According to HSE06@PBE, a (0001) film of Rh2S3 (about 8 Å thick, with In for the outermost Rh) has a conduction band minimum below the vacuum level of 4.05 eV.